First-principles data

1. reconstructed bare monoclinic HfO₂(001) with O then replaced by S at 0.9 per nm², recoil ejection of HfS from the surface, outward-normal kick to the whole HfS group incl. shared ligands, 5 Hf-O and 2 S-Hf bonds to the surface, Hf 0.88 Å below the highest atom, 1.06 nm² cell, 0 K, one trajectory, 21.61 eV recoil, departing fragment = kicked atoms plus ligands that stayed on them, minus any that broke away: r2SCAN molecular dynamics kinetic energy of the departing fragment along the normal (at 118.75 fs) 2.44 eV, kinetic energy of the departing fragment along the normal (at 155.43 fs) 1.52 eV, kinetic energy of the departing fragment along the normal (at 198.06 fs) 1.46 eV, kinetic energy of the departing fragment along the normal (at 242.65 fs) 1.59 eV